DFT results

hydrogen-terminated silicon (100)-(2×1) with one hydrogen atom at each end of every dimer, band of the bend of SiH bonded to three Si (2 modes per cell) at the reacting site before the step Si-H* + HfCl4 → Si-Cl* + HfHCl3, 1.2 nm² cell
functional: r²SCAN+rVV10
lowest harmonic frequency in the band: 613 cm-1
position of the band's highest-lying mode in the harmonic approximation: 621 cm-1

low-cristobalite SiO₂(101) (single-silanol coverage: 4.9 nm⁻²), band of the antisymmetric C-H stretch of CH3 bonded to N (the higher in wavenumber of 2 such; 6 modes per cell) at the reacting site after the step O-H* + SiMe2(NMe2)2 → O-SiMe(NMe2)2* + CH4, 1.6 nm² cell
functional: r²SCAN+rVV10
remark: such values missed their lab check in r2SCAN+rVV10; the product may have lower forms
lowest harmonic frequency in the band: 3037 cm-1
position of the band's highest-lying mode in the harmonic approximation: 3120 cm-1
ω_harm for an E-field along the surface normal: 3059 cm-1
harmonic wavenumber for an electric field parallel to the surface: 3065 cm-1

(0001)-oriented β-Si₃N₄ with 6.0 NH₂ and 6.0 NH surface species per nm², band of the scissor of NH2 bonded to Hf and Si (mixed with the scissor of NH2 bonded to Hf; 4 modes per cell) at the reacting site after the step N-HfCl3* + NH3 → N-HfCl2(NH2)* + HCl (earlier: HfCl4 binds at N-H and loses Cl as HCl), 1.5 nm² cell
functional: r²SCAN+rVV10
remark: such values missed their lab check in r2SCAN+rVV10; the product may have lower forms
lowest harmonic frequency in the band: 1528 cm-1
position of the band's highest-lying mode in the harmonic approximation: 1574 cm-1
ω_harm for an E-field along the surface normal: 1548 cm-1
harmonic wavenumber for an electric field parallel to the surface: 1561 cm-1